Task: estimate the r2SCAN+rVV10 result for CsRbLu2O4 (cesium rubidium lutetium oxide) (P-6m2).
Answer: cell volume per atom 16.8 Å3/atom